1. α-cristobalite SiO<sub>2</sub>(101) surface with 4.9 single silanol groups per nm², band of the bend of CH bonded to two C and Hf (mixed with the Si-O stretch of OH bonded to Si; the 5th highest in wavenumber of 6 such; 2 modes per cell) at the reacting site after the step O-H* + HfCp(NMe2)3 → O-Hf(C5H5)(NMe2)2* + HNMe2, in-plane cell area of 1.6 nm²: PBEsol (remark: not checked against measurements; the product may have lower forms) I<sub>IR</sub> per cell (E ⊥ surface) 8.0 km/mol
2. amorphous InGaZnO<sub>4</sub> quenched at 3 K/ps, O atom (bonded to 1 In and 2 Ga; 1.77 Å from the defect) at interstitial H (charge +1; as a hydroxyl; nearest metals Zn at 2.3 Å, Ga at 2.4 Å, In at 2.5 Å, In at 2.8 Å and Zn at 3.0 Å): r²SCAN (remark: not checked against measurements; a learned potential made the glass; includes a lasting rearrangement of the glass; without the cell's charged background, about 0.2 eV higher per unit of positive charge; with the core hole its sign may differ) O 1s BE shift (initial state only) vs. mean O BE of the defect-free film 0.23 eV, initial-state O 1s core-level binding energy shift relative to the same atom in the defect-free structure 0.22 eV